Calculated properties

crystal; space group; system; theory; remark; result
amorphous In-Ga-Zn oxide (In:Ga:Zn = 3:2:1); -; "O atom (neighbours Ga at 1.85 Å (which has 4 O), Ga at 1.90 Å (3 O), Zn at 1.91 Å (3 O); 2.63 Å from the defect) at an O vacancy with one H 3.4 Å away (charge 0; as H on metal; the missing O was bonded to 1 Ga and 3 Zn; the metals nearest to the vacant site are Zn at 1.7 Å, Ga at 1.8 Å, Zn at 2.0 Å, In at 3.2 Å and Ga at 3.5 Å)"; HSE06 on r²SCAN geometries; "a learned potential made the glass; this form is never the stable one in HSE06"; "s contribution to the local spin moment in the PAW sphere 0.005 electrons; p-projected spin density integrated over the atomic PAW sphere 0.057 electrons"
bare NiAl(110); -; ordered monolayer of the carboxylic acid C12H24O2 (R-COOH → RCOO* + ½ H2, R = undecyl), 4.33 molecules per nm², 1 per cell; rev-vdW-DF2; "this kind of calculation missed its lab check; such tilts were far too large"; tail-group tilt (from surface normal) 40 deg
zinc-blende SiGe; -; V_Si–P_Ge pair, ordered compound, not a random alloy, M_tot(q = 0) = 1 μB, M_tot(q = -1) = 2 μB; DD-r²SCAN + one-dimensional multiphonon theory with HSE06 coupling; "the spin is unsure; from an extrapolated curve; other routes probably dominate; such values missed their lab check badly, and real capture can be far faster"; direct NMP electron capture cross section, 300 K, charge state 0 3.6e-24 cm²
vanadium on Mo's site beside O on Te's site in free-standing monolayer 2H-MoTe2; -; -; rev-vdW-DF2; -; stable charge state at midgap Fermi level -1 e
gas-phase dissociative ionization e⁻ + LaCl2(NEt2) → LaCl2⁺ + NEt2 + 2 e⁻; -; -; CCSD(T)//ωB97X-D3(BJ); not checked against measurements; minimum energy thermochemically required for the reaction at 0 K 9.78 eV
wurtzite GaN; -; Be_Ga–Al_Ga pair, charge 0, Cs symmetry, local vibrational mode: the 3rd highest of 8, in a phonon gap; DFT (r2SCAN); -; "fraction of the mode's kinetic energy on an N atom 1.72 Å from the defect's Be (larger fraction of 2 such atoms) 0.30; fractional contribution of the defect's beryllium atom to the kinetic energy of the mode 0.24; squared amplitude of the normalised mass-weighted eigenvector on one N atom at a distance of 1.73 Å from the defect Be 0.20; fraction of the mode's kinetic energy on an N atom 1.72 Å from the defect's Be (smaller fraction of 2 such atoms) 0.05; inclination to the c axis of the motion of the beryllium atom in the defect 90 deg"
first transition state in the aqueous cleavage of the Zr-N bond of Zr(OH)3-NHZr(OH)3 (a cluster model of the oxidised surface of a nitride of Zr) by HF2⁻; -; "3 further explicit waters, etchant at 1 mol/L, a path on which the metal first binds the new group; at this point: Zr-F forms"; ωB97M-V/SMD//B3LYP-D4; -; Zr(central)–N(leaving) Wiberg index 0.53
I-substituted SnO₂ (P42/mnm, O-site dopant fraction x = 2.08%, N_I = 1.1×10²¹ cm⁻³); -; neutral dopant superlattice, lattice fixed at the undoped r2SCAN value, Cs site, without SOC; TASK on r²SCAN geometries; "not checked against measurements; another form is close in energy, and other methods may prefer it"; "calculated band center of the I p-derived in-gap state above the valence band edge 0.35 eV; calculated low-energy edge of the I p gap level, E − EV 0.14 eV; calculated E_top − E_VBM of the I p level in the gap 0.44 eV; occupancy of the I p level in the band gap 100 %; I site projection of the I p impurity level in the gap 28 %"
α-cristobalite SiO2(101) with 4.9 single silanols per nm²; -; "reaction O-P(NMe2)2* + H2O → O-P(NMe2)(OH)* + HNMe2 (co-reactant's ligand exchange; following O-H* + P(NMe2)3 → O-P(NMe2)2* + HNMe2; the grafted P is bonded to one O of the surface), 1.63 nm² cell"; transition-state theory on HSE06-D3(BJ)//r²SCAN+rVV10; "r2SCAN+rVV10 missed its lab check on barriers; a higher saddle may lie on the way; a lower path may exist"; "log10 surface reaction rate constant (s⁻¹, from the adsorbed state, 300 °C) -2.3; log10 surface reaction rate constant (s⁻¹, from the adsorbed state, 400 °C) 0.1"
single Ni atom adsorbed on Mo(110) at a biaxial strain of −1.5%; -; -; r²SCAN+rVV10; not checked against measurements; adatom migration barrier for hopping in the most favourable direction 0.424 eV
ZnGaInO₄; P2/m, no. 10; Fᵢ–Fᵢ pair, no cation disorder, net spin moment 1 μB in charge state -1 and 0 μB in charge state -2, charge state -2 being a metastable configuration; hybrid DFT (HSE06); "one charge is never the lowest (negative U); such values missed their lab check"; "Franck–Condon relaxation energy in charge state -1 after a vertical transition from charge state -2 1.05 eV; Huang–Rhys factor S for relaxation in charge state -1 from the geometry of charge state -2 30; effective vibrational energy ħΩ of the charge -1 state along the -1/-2 configuration coordinate 30 meV; Franck–Condon relaxation energy in charge state -2 after a vertical transition from charge state -1 1.24 eV; Huang–Rhys factor S for relaxation in charge state -2 from the geometry of charge state -1 34; effective vibrational energy ħΩ of the charge -2 state along the -1/-2 configuration coordinate 33 meV"
reaction [Ce(H₂O)₈]³⁺ + C₆H₆NO₆³⁻ = [Ce(C₆H₆NO₆)(H₂O)₅] + 3 H₂O in water; -; ligand, in any protonation state: nitrilotriacetate; PBE0-D3(BJ)/SMD//B3LYP-D4 with no outer waters; "the same calculation in ωB97M-V/SMD missed its lab check; the method's mean absolute error on like measurements is 10.0 log units"; log stability constant (log₁₀ K) at 25 °C 29.1